tetragonal AuAgNb (space group P4/nmm, no. 129) by r²SCAN -> elastic modulus c11 221 GPa, elastic modulus c12 105 GPa, elastic modulus c13 112 GPa, elastic modulus c33 203 GPa, elastic modulus c44 49.5 GPa, elastic modulus c66 -0.1 GPa
tetragonal InAuBa₂O₄ (space group P4/mmm, no. 123) by r²SCAN -> bulk/shear modulus ratio 4.36, longitudinal speed of sound 4.11 km s⁻¹, S-wave velocity VS 1.72 km s⁻¹, vm 1.95 km s⁻¹, Debye characteristic temperature 219 K, glass limit of κ_lat 0.60 W m⁻¹ K⁻¹